P replacing one Si atom near the interface of the HfO2/Si(001) stack after H addition, depth 3.1 Å in the Si, upper (001) face against HfO2, interface 1 / HISS (remark: one site in one model; shallow levels aren't counted; its depth differs with its charge) / charge state of lowest formation energy over the whole Si band gap 2 e
a regular Si atom (as a self-trapping site) near the interface of SiO2 on Si(001), 2.3 Å into the amorphous SiO2 from interface 2, at a site bonded to 4 O / HSE06 (remark: one site in one model; shallow levels aren't counted) / charge state of lowest formation energy over the whole Si band gap 0.00 e
regular Si atom (as a self-trapping site) near the interface of Si4O5N2 on Si(001), site in the amorphous Si4O5N2 film, 1.8 Å off interface 1, CN = 4 (N) / HSE06 (remark: one site in one model; shallow levels aren't counted) / charge state of lowest formation energy over the whole Si band gap 0.00 e
a regular Si atom (as a self-trapping site) near the interface of HfO2/SiO2 on Si(001) (model 2), 0.5 Å into the amorphous HfO2 from interface 2, the first interface of SiO2 with HfO2, at a site bonded to 4 O / TASK (remark: one site in one model; shallow levels aren't counted) / charge state of lowest formation energy over the whole Si band gap 0.00 e